PBE0 gives Al$_{5}$GaNP$_{3}$As$_{2}$ (Pm) (remark: doubtful: it includes the strain energy of another functional's geometry) an energy of mixing from Ga6NP3As2 and Al6NP3As2 in the Pm structure of 16.41 meV/atom.
PBE0 predicts that Al$_{2}$Ga$_{4}$NP$_{3}$As$_{2}$ (Pm) (remark: doubtful: it includes the strain energy of another functional's geometry) has an energy of mixing from Ga6NP3As2 and Al6NP3As2 in the Pm structure of 1.244 meV/atom.